Simulation summary

amorphous InGaZnO4 generated with a cooling rate of 270 K/ps, O atom (bonded to 2 Ga and 1 Zn; to 1 In, 2 Ga and 1 Zn without the defect; 2.79 Å from the defect) at interstitial H (charge -1; as a hydroxyl; nearest metals Zn at 2.4 Å, Ga at 2.4 Å, Ga at 2.8 Å, Ga at 3.4 Å and Ga at 3.6 Å) by LAK on r2SCAN geometries (remark: such values missed their lab check; a learned potential made the glass; metals trap two of the electrons, and in HSE06 such forms are almost never as stable as charge +1; includes a lasting rearrangement of the glass) -> ¹⁷O quadrupolar coupling constant C_Q 5.18 MHz